Computed values

r2SCAN run on (100) Se4SnTl2Zn surface (space group I-42m, #121), 8.0 Å film finished: ionization potential = 6.09 eV